{"compound": "SnSrSi3O9", "space_group": "P-6c2, hexagonal", "system": "conduction electrons", "method": "HSE06 with spin–orbit coupling", "Seebeck coefficient α for a doping density of 1e+18/cm³ at room temperature [μV K⁻¹]": -405, "Seebeck coefficient α for a doping density of 1e+19/cm³ at room temperature [μV K⁻¹]": -214, "Seebeck coefficient α for a doping density of 1e+20/cm³ at room temperature [μV K⁻¹]": -66}